Calculated properties

SrGa2H2 (P-3m1, trigonal), r²SCAN geometry; LAK + Boltzmann transport with a constant mean free path (remark: not checked against measurements; its Fermi surface is small, so slight doping could change this greatly); transverse orbital magnetoresistance ratio averaged over three axes for field times mean free path of 100 T nm: 3.5 %; transverse orbital magnetoresistance ratio averaged over three axes for field times mean free path of 1000 T nm: 190 %; longitudinal orbital MR ratio [ρ(B) − ρ(0)]/ρ(0) at Bℓ = 100 T nm, three-axis mean: 0.97 %; longitudinal orbital MR ratio [ρ(B) − ρ(0)]/ρ(0) at Bℓ = 1000 T nm, three-axis mean: 24 %
gas-phase dissociative ionization e⁻ + Si2Me6 → SiMe3⁺ + SiMe3 + 2 e⁻; PBE0-D3(BJ)//ωB97X-D3(BJ) (remark: not checked against measurements); 0 K thermochemical limit for the reaction: 9.52 eV
an isolated pair of neutral Ne and Ir atoms, lowest electronic state found, relative to the separate atoms; scalar-relativistic LDA (remark: not checked against measurements; lacks spin-orbit coupling, which matters here); V(r = 0.9 Å): 130.0 eV; V(r = 1 Å): 80.86 eV; V(r = 1.1 Å): 49.95 eV; V(r = 1.2 Å): 30.55 eV; V(r = 1.3 Å): 18.56 eV; V(r = 1.4 Å): 11.30 eV
RhAl (Pm-3m, cubic), B interstitial (B_i), B in its ground-state site, adjacent to 2 Rh and 4 Al, alpha-rhombohedral boron as the reference state; RPBE on rescaled r2SCAN geometries (remark: not checked against measurements); solution energy E_sol excluding zero-point energy: 3.58 eV